Simulation summary

SrMo4O12 in #229 by r2SCAN+U -> lightness (L*) 38, CIELAB a* -3, b* value -29, chroma in the CIE L*a*b* colour space 29
MgPd4Pt2 in #12 by DFT (r2SCAN) -> lightness (L*) 86, CIELAB a* 1, b* value 4, chroma in the CIE L*a*b* colour space 4
YPd2Ag in Fm-3m by DFT (r2SCAN) -> lightness (L*) 67, CIELAB a* 6, b* value -2, chroma in the CIE L*a*b* colour space 6
CaIr2Si2 in #139 by DFT (r2SCAN) -> lightness (L*) 73, CIELAB a* -2, b* value 7, chroma in the CIE L*a*b* colour space 7
Li2MgTl in Fm-3m by DFT (r2SCAN) -> lightness (L*) 87, CIELAB a* -9, b* value -5, chroma in the CIE L*a*b* colour space 10
YbMg2 in P63/mmc by DFT (r2SCAN) -> lightness (L*) 89, CIELAB a* 5, b* value 7, chroma in the CIE L*a*b* colour space 8
Sc3IrIn2 in #65 by DFT (r2SCAN) -> lightness (L*) 75, CIELAB a* 1, b* value 1, chroma in the CIE L*a*b* colour space 1
Ti4GaC2 in #63 by DFT (r2SCAN) -> lightness (L*) 75, CIELAB a* -3, b* value 2, chroma in the CIE L*a*b* colour space 4
Y6CuAl2 in P42/mnm by DFT (r2SCAN) -> lightness (L*) 78, CIELAB a* -1, b* value 4, chroma in the CIE L*a*b* colour space 4
Ca3RhSn in #69 by DFT (r2SCAN) -> lightness (L*) 79, CIELAB a* -2, b* value 10, chroma in the CIE L*a*b* colour space 10
ZrCu4 in #87 by DFT (r2SCAN) -> lightness (L*) 78, CIELAB a* 2, b* value 3, chroma in the CIE L*a*b* colour space 3
Zr2NbIn in #123 by DFT (r2SCAN) -> lightness (L*) 76, CIELAB a* 0.00, b* value -5, chroma in the CIE L*a*b* colour space 5
Cs2KAg2F7 in #139 by DFT (r2SCAN) -> lightness (L*) 53, CIELAB a* 11, b* value 79, chroma in the CIE L*a*b* colour space 80
CaScMg6 in #187 by DFT (r2SCAN) -> lightness (L*) 84, CIELAB a* 0.00, b* value -1, chroma in the CIE L*a*b* colour space 1
MgNiIn in #70 by DFT (r2SCAN) -> lightness (L*) 78, CIELAB a* 4, b* value 0.00, chroma in the CIE L*a*b* colour space 4
Zr2IrAu in #123 by DFT (r2SCAN) -> lightness (L*) 79, CIELAB a* 3, b* value 12, chroma in the CIE L*a*b* colour space 12